DFT results

- low-cristobalite SiO₂(101) (single-silanol coverage: 4.9 nm⁻²), loss peak (mostly the O-H stretch of weakly hydrogen-bonded OH bonded to Si; the higher in wavenumber of 2 such) in the infrared difference spectrum (after less before, reacting groups only, field normal to the surface, 20 cm-1 line width) of the step O-H* + SiMe2(NMe2)2 → O-SiMe2(NMe2)* + HNMe2, 1.6 nm² cell: r2SCAN+rVV10 (remark: such values missed their lab check in r2SCAN+rVV10; the product may have lower forms) harmonic wavenumber 3773 cm-1